formula, system, method, remark, result
the reaction HCOOH* → HCO* + OH* on Ru(0001) precovered with 1.9 chd per nm², "1.59 nm² cell, chd: 1,3-cyclohexadiene", r2SCAN+rVV10//rev-vdW-DF2, the same calculation in rev-vdW-DF2 missed its lab check on clean surfaces' barriers, activation energy from the adsorbed reactant 0.14 eV
elementary step N2* → 2N* on Rh(211) in the presence of 9.4 NH* per nm², 1.07 nm² cell, rev-vdW-DF2, "this method missed its lab check on clean surfaces' barriers; the barrier may be too high, as the path starts above the reactants' lowest state; the layer rearranges into a higher form than its reference, and a lower one may exist", "activation energy from the adsorbed reactant 2.75 eV; transition-state energy referenced to the vapor-phase reactant 2.48 eV; transition-state energy relative to that on the clean surface, both referenced to the gas phase 2.14 eV"
the reaction Al(N(CH3)2)2(Me-amd)* → Al(N(CH3)2)2* + Me-amd* on Al/Ru-terminated RuAl(110), "Me-amd: N,N'-dimethylacetamidinate", optB88-vdW//rev-vdW-DF2, the same calculation in rev-vdW-DF2 missed its lab check, activation energy from the adsorbed reactant 0.29 eV; transition-state energy referenced to the vapor-phase reactant -2.36 eV
reaction MoO2(acac)2* → MoO(acac)2* + O* on Mo(321) precovered with 5.4 CO per nm², "1.67 nm² cell, acac: acetylacetonate", rev-vdW-DF2, "this method missed its lab check on clean surfaces' barriers; the surface itself rearranges; the layer rearranges into a higher form than its reference, and a lower one may exist", activation energy from the adsorbed reactant 0.57 eV; transition-state energy referenced to the vapor-phase reactant -4.38 eV
"TiSi(210) surface reaction CH3CH2CH2CH2* → CH3CH2CH2CH* + H* (Si-terminated slab, cell edges b < c < a)", -, rev-vdW-DF2, "this method missed its lab check; the barrier may be too low, as DFT didn't follow the whole path", activation energy from the adsorbed reactant 0.69 eV
CHCHCCCH* fragmentation step giving C2H2* + CHCC* on a CoSi2(110) slab with an Co/Si mixed termination, -, rev-vdW-DF2, this method missed its lab check; the surface itself rearranges, activation energy from the adsorbed reactant 1.52 eV
the reaction HfH(NH2)CpCl* → HfHCpCl* + NH2* on Hf/N-terminated HfN(100), -, rev-vdW-DF2, this method missed its lab check, activation energy from the adsorbed reactant 0.87 eV
fragmentation of the Si(CH3)3(OC(CF3)(CHC(CF3)(O))) adsorbate into surface-bound Si(CH3)2(OC(CF3)(CHC(CF3)(O))) and CH3 species on the copper (111) surface, -, r2SCAN+rVV10//rev-vdW-DF2, the same calculation in rev-vdW-DF2 missed its lab check, activation energy from the adsorbed reactant 1.74 eV; transition-state energy referenced to the vapor-phase reactant 0.18 eV
NO(a) → N(a) + O(a) dissociation step on the Pt(111) facet, -, r2SCAN+rVV10//rev-vdW-DF2, the same calculation in rev-vdW-DF2 missed its lab check, activation energy from the adsorbed reactant 2.09 eV
reaction Ti(N(CH3)2)2Cl2* → Ti(N(CH3)2)2Cl* + Cl* on Si/Ti-terminated Ti5Si3(0001), -, r2SCAN+rVV10//rev-vdW-DF2, "the same calculation in rev-vdW-DF2 missed its lab check; run without spin, with rev-vdW-DF2's change with spin added; the program warned about an electronic state; the barrier may be far too high, as the path may not begin at the reactant's lowest pose; it probably has a faster way to split", activation energy from the adsorbed reactant 0.58 eV; transition-state energy referenced to the vapor-phase reactant -3.09 eV
reaction Ni(dmap)2* → Ni(dmap)* + dmap* on Ni/Si-terminated NiSi(111) precovered with 2.6 H per nm², "1.54 nm² cell, dmap: 1-dimethylamino-2-propoxide", r2SCAN+rVV10//rev-vdW-DF2, the same calculation in rev-vdW-DF2 missed its lab check on clean surfaces' barriers, activation energy from the adsorbed reactant 0.49 eV; transition-state energy referenced to the vapor-phase reactant -3.79 eV
reaction cyclo[CCCHCHCH]* → CHCHCHCC* on Al/Cu-terminated η2-CuAl(001) (axes b < c < a), -, r2SCAN+rVV10//rev-vdW-DF2, the same calculation in rev-vdW-DF2 missed its lab check, activation energy from the adsorbed reactant 1.86 eV
"dissociation of adsorbed SiH2N(CH3)2 into adsorbed N(CH3)2 and SiH2 on the (110) surface of tetragonal MoSi2, Mo/Si-terminated", -, r2SCAN+rVV10//rev-vdW-DF2, the same calculation in rev-vdW-DF2 missed its lab check, activation energy from the adsorbed reactant 0.61 eV
the reaction Ir(acac)(CO)2* → Ir(acac)(CO)* + CO* on Ir(111) precovered with 2.5 acac per nm², "1.61 nm² cell, acac: acetylacetonate", r2SCAN+rVV10//rev-vdW-DF2, the same calculation in rev-vdW-DF2 missed its lab check on clean surfaces' barriers, "activation energy from the adsorbed reactant 0.14 eV; transition-state energy referenced to the vapor-phase reactant -1.94 eV; transition-state energy relative to that on the clean surface, both referenced to the gas phase 1.28 eV"
reaction (Cp)* → cyclo[CCHCHCHCH]* + H* on Si/Ti-terminated C54-TiSi2(131) (axes a < b < c), -, RPBE//rev-vdW-DF2, -, activation energy from the adsorbed reactant 1.64 eV
MoI4* → MoI3* + I* over Si-terminated Mo3Si(110) in the presence of 7.4 CH3 per nm², 1.35 nm² cell, optB88-vdW//rev-vdW-DF2, "the same calculation in rev-vdW-DF2 missed its lab check on clean surfaces' barriers; the layer has a lower arrangement that the search missed; the layer rearranges into a higher form than its reference, and a lower one may exist; only an estimate, as no saddle converged", activation energy from the adsorbed reactant 0.70 eV